compound	space group	functional	reflectance at 450 nm [%]	reflectance at 550 nm [%]	reflectance at 633 nm [%]	reflectance at 650 nm [%]
hexagonal Sc3Mg2Pd3	P6_3/mcm	r²SCAN	45	59	64	65